{"compound": "monoclinic magnesium cadmium mercury telluride Mg₂Cd₃HgTe₆", "space_group": "#8", "system": "+3% (100) biaxial strain", "method": "GGA-PBE", "CBM effective mass [m₀]": 0.07}
{"compound": "antifluorite Mg₂C", "method": "GGA-PBEsol", "CBM effective mass [m₀]": 0.26}
{"compound": "InGe₂SbS₅", "system": "2D sheet", "method": "LAK", "CBM effective mass [m₀]": 0.68}
{"compound": "rhombohedral ordered In₀.₅GaAl₀.₅O₃", "space_group": "#146", "method": "GGA-PBE", "CBM effective mass [m₀]": 0.25}